DFT results

## Fe on W's site beside a vacancy of Se in free-standing monolayer 2H-WSe2
r2SCAN+rVV10 results
stable charge state at midgap Fermi level: 0.00 e

## substitutional Sb on the W site in amorphous WN, mean over sites
PBEsol on r2SCAN geometries results
remark: not checked against measurements; a learned potential made the glass; only 2 sites gave a value; sites were chosen for an easy hop of the host's atom
energy barrier for hopping into an adjacent W vacancy: 0.38 eV

## H-terminated Si(100)-(2×1), one H per dimer atom, etch step (*Si)2SiF2 + HF(g) + HF(g) → (*Si)SiF3 + *SiH + HF(g) (HF breaking the Si-Si back bond, with a second HF as the proton's relay; once the site has reacted with 1 HF), 1.18 nm² cell
HSE06-D3(BJ)//r2SCAN+rVV10 results
remark: r2SCAN+rVV10 missed its lab check on barriers; other bonds change too
intrinsic barrier from the adsorbed state: 1.81 eV
saddle-point energy relative to the separated reactants: 1.21 eV
energy barrier of the back reaction from the adsorbed products: 2.49 eV

## amorphous HfO2 with 6.7×10¹⁴ OH/cm², reaction O-[C4H12NSi]* + Hf(NMe2)4 → O-Hf(NMe2)3* + [C4H12NSi]NMe2 (Hf(NMe2)4 = tetrakis(dimethylamido)hafnium) at a full inhibitor layer of bis(dimethylamino)dimethylsilane (bound by SiMe2(NMe2)2 + H* → SiC4H12N* + C2H7N; 1.7 per nm²), less one molecule per cell,, 1.19 nm² cell
HSE06-D3(BJ)//r2SCAN+rVV10 results
remark: not checked against measurements; from a constrained structure, not a true saddle; one patch of a glass that a learned potential made
ΔE‡ relative to the separated reactants: -0.32 eV
transition-state energy relative to the adsorbed state: 1.40 eV

## AlN(0001), with OH on three in four of the top Al atoms and H2O on the rest, band of the torsion of OH2 bonded to Al (mixed with the Al-O stretch of OH bonded to Al; bend of OH bonded to Al; one mode per cell), 1.0 nm² cell
DFT (PBEsol) results
remark: not checked against measurements; the slab has an unscreened polarization field
IR intensity per cell with the field normal to the surface: 4.9 km/mol

## InGaZnO4 [P2/m], Si on Ga's site next to interstitial O, Ga and Zn ordered in rows, charge +1, C1 but nearly Cs symmetry, local vibrational mode: the 3rd highest of 4
r2SCAN meta-GGA results
KE(defect Si)/KE(mode): 0.39
fraction of the mode's kinetic energy on one O atom 1.69 Å from the defect Si atom: 0.25
fraction of the mode's kinetic energy on one O atom 1.71 Å from the defect Si atom: 0.23

## α-quartz SiO2(0001) with 9.7 geminal silanols per nm², etch step (*O)Si(OH)3 + H2O(g) + H2O(g) → *OH + H2O(g) + Si(OH)4(g) (H2O breaking the last Si-O back bond, with a second H2O as the proton's relay; once the site has reacted with 1 H2O), 1.44 nm² cell
rev-vdW-DF2//r2SCAN+rVV10 results
remark: not checked against measurements
simultaneous adsorption energy of both reactant molecules (below zero when bound): -1.15 eV
ΔE (separated reactants → separated products): 1.14 eV
overall reaction energy at the best site identified (reactants and products both separated): 0.78 eV
reaction energy before product desorption (relative to isolated reactants): -0.99 eV

## gas-phase reaction BH3 → BH + H2
rev-vdW-DF2//PBE0-D3(BJ) results
remark: not checked against measurements
molar reaction enthalpy at 298 K: 353.6 kJ/mol

## clean ruthenium (0001) surface, reaction RuO4 → RuO3* + O* at a full inhibitor layer of benzenethiol (bound by PhSH → C6H5* + S* + ½ H2; 1.9 per nm²), 1.57 nm² cell, gas at 10 Pa
transition-state theory on rev-vdW-DF2//r2SCAN+rVV10 results
remark: not checked against measurements; other bonds change too; with estimated vibrations
log₁₀ of the net reaction rate per surface site (s⁻¹) at 150 °C, side reactions ignored: 4.3
log₁₀ of the net reaction rate per surface site (s⁻¹) at 250 °C, side reactions ignored: 4.3
log₁₀ of the net reaction rate per surface site (s⁻¹) at 350 °C, side reactions ignored: 4.2

## beta-Ga2O3, Zr(Ga) center, charge +1, on the Ga site with 6 O at 1.94 to 2.07 Å, atom: O with 2 Ga at 1.86 to 1.98 Å and 1 Zr at 2.02 Å, 2.0 Å from the defect
r2SCAN meta-GGA results
ground-state partial charge on oxygen from Bader analysis: -1.30 e
change in O Bader charge relative to the perfect crystal: 0.00 e

## C14 Laves phase YRe2, r2SCAN structure
HSE06 hybrid DFT results
ρ₀λ product along a (constant mean free path approximation): 16.7 ×10⁻¹⁶ Ω m²
ρλ along the c axis at constant λ: 11.3 ×10⁻¹⁶ Ω m²
resistivity times electron mean free path (same λ for all states, from the directional mean of the conductivity): 14.4 ×10⁻¹⁶ Ω m²

## amorphous 5:1:3 indium-gallium-zinc oxide, In atom (neighbours O at 2.10, 2.23, 2.24, 2.30 and 2.35 Å; H at 1.85 Å; nearest metal In at 3.12 Å; 1.85 Å from the defect) at an O vacancy holding one H (charge +1; as H on metal; the missing O was bonded to 3 In and 1 Zn; nearest metals In at 2.0 Å, In at 2.4 Å, In at 2.5 Å, Zn at 2.9 Å and In at 3.4 Å)
r2SCAN ΔSCF results
remark: not checked against measurements; a learned potential made the glass; the structure isn't a minimum in HSE06; without the cell's charged background, about 0.2 eV higher per unit of positive charge
ΔEB(In 3d) with respect to the pristine-film In average: -0.05 eV

## Al2O3 (amorphous, F coverage 7.2 nm⁻²), etch step *AlF2 + *O + HF(g) + HF(g) → *AlF2-F + *O-H + HF(g) (HF splitting its H-F bond over AlF2 and O, with a second HF as the proton's relay), at a site with one Al that starts bonded to F at 1.65, F at 1.72, O at 1.79 and O at 1.82 Å, 1.11 nm² cell
r2SCAN+rVV10 results
remark: one patch of a glass that a learned potential made; one site of one small amorphous model; the product has a lower form; the surface is metastable, as it has a lower form
theoretical E_LUMO − E_HOMO of the reacted thin slab (surface states counted, any gas product removed): 4.09 eV

## oxygen vacancy (V_O) close to the interface between amorphous SiO2 and amorphous InGaZnO4, 2.2 Å into the amorphous InGaZnO4 from interface 1, total charge 0, reaction: the O vacancy + H2 → 2 H on its cations
HSE06 hybrid DFT results
remark: one path at one site in one model; may include a change elsewhere in the stack; not checked against measurements
ΔEIS vs. neutral site + H2(g): 0.45 eV
apparent reaction barrier measured from the isolated neutral site and gaseous H2: 1.15 eV
EFS − E(site⁰) − E(H2, gas): 0.39 eV

## gas-phase reaction Si(iPr)(OMe)3 → Si(OMe)3 + iPr
ωB97M-V//PBE0-D3(BJ) results
BDE_298: 382.0 kJ/mol
ΔGr at 298 K and 1 bar: 323 kJ/mol
ΔGr at 500 K and 1 bar: 282 kJ/mol
ΔGr at 700 K and 1 bar: 241 kJ/mol

## amorphous Si3N4 with 4.3 NH2 and 4.3 NH per nm²
r2SCAN+rVV10 results
remark: one small patch, and a learned potential made the glass; the surface is metastable, as it has a lower form; a thin slab's edges, which may be those of its other face
absolute VBM position (vacuum level = 0): -4.51 eV